{"formula": "orthorhombic (Pca2_1) Hf0.5Zr0.5O2(001) ferroelectric capacitor with Ti-terminated TiN(111) electrodes at zero bias", "case": "8 cation planes thick, ordered alloy, at -1% biaxial strain, rock-salt TiN strained to fit the film, abrupt single-domain model, polarization counted from cubic fluorite", "xc": "PBEsol with a finer k-mesh on r²SCAN+rVV10 geometries", "remark": "the same calculation in r2SCAN+rVV10 missed its lab check; includes any change in the interface's bonding", "electron barrier change ΔΦn upon polarization switching (away from the electrode minus toward it) [eV]": 0.07}
{"formula": "dissociative ionization of gaseous WO2F2 into WOF2 + O⁺ + 2 e⁻ by electron impact", "xc": "B2GP-PLYP-D3(BJ)//ωB97X-D3(BJ)", "remark": "not checked against measurements", "thermodynamic energy threshold E_thr at 0 K [eV]": 20.87}